Computed values

low-density amorphous InGaZnO₄ (4.75 g/cm³), O atom (bonded to 2 In and 1 Ga; 2.99 Å from the defect) at interstitial H (charge -1; as a hydroxyl; nearest metals Ga at 2.3 Å, In at 2.6 Å, Zn at 3.0 Å, Ga at 3.1 Å and In at 3.1 Å); HSE06 on r²SCAN geometries (remark: such values missed their lab check; a learned potential made the glass; metals trap two of the electrons, and in HSE06 such forms are almost never as stable as charge +1); ¹⁷O quadrupole coupling constant (C_Q): 5.46 MHz
amorphous mixed oxide of indium, gallium and zinc in the atomic proportions 1:3:2, O atom (bonded to 3 Ga; to 2 Ga and 1 Zn without the defect; 2.39 Å from the defect) at an O vacancy holding two H (charge 0; as two H on metals; the missing O was bonded to 1 Ga and 3 Zn; nearest metals Ga at 1.8 Å, Zn at 2.0 Å, Zn at 2.2 Å, Zn at 2.2 Å and Ga at 3.0 Å); LAK on r²SCAN geometries (remark: such values missed their lab check; a learned potential made the glass); ¹⁷O quadrupole coupling constant (C_Q): 5.41 MHz
amorphous mixed oxide of indium, gallium and zinc in the atomic proportions 2:1:1, O atom (neighbours Ga at 1.98 Å (which has 5 O), Ga at 2.04 Å (5 O), Zn at 2.11 Å (4 O), In at 2.15 Å (5 O); 2.53 Å from the defect) at an O vacancy holding one H (charge +1; as H on metal; the missing O was bonded to 1 In, 1 Ga and 1 Zn; nearest metals Zn at 1.7 Å, In at 2.1 Å, Ga at 2.5 Å, Ga at 3.0 Å and Zn at 3.6 Å); HSE06 on r²SCAN geometries (remark: such values missed their lab check; a learned potential made the glass; includes a lasting rearrangement of the glass); ¹⁷O quadrupole coupling constant (C_Q): 3.40 MHz; asymmetry parameter η of the electric field gradient tensor: 0.56
Ga₂O₃ (amorphous), O atom (neighbours Ga at 1.87 Å (which has 4 O), Ga at 1.91 Å (4 O), Ga at 1.94 Å (4 O); 2.06 Å from the defect) at an O vacancy (charge +2; the missing O was bonded to 3 Ga; nearest metals Ga at 1.9 Å, Ga at 2.0 Å, Ga at 2.1 Å, Ga at 2.7 Å and Ga at 2.9 Å); LAK on r²SCAN geometries (remark: such values missed their lab check; a learned potential made the glass); ¹⁷O quadrupole coupling constant (C_Q): 6.43 MHz; asymmetry parameter η of the electric field gradient tensor: 0.19